With AM05, we obtain for the (100) surface of W₂TiVO₈ (space group Imm2) (10.1 Å film) a computed band gap of 0.0 eV. With r²SCAN, we obtain for Cr substituting for Si in akimotoite (MgSiO3) (space group R-3) (1 in 8) a computed widest gap near the Fermi level of 2.579 eV. Experimentally, undoped MgSiO3 (enstatite, Pbca) has a band gap of 8.8 eV (300 K, normal-incidence specular reflectance). Calculations on the (101) surface of CaTaGe (space group P4/nmm) (7.2 Å film) with GGA-PBEsol yield a work function of 2.5 eV. With HSE, we obtain for the (010) surface of LiLa2NbO6 (space group P21/c) (5.8 Å film) an ionization energy of 6.1 eV.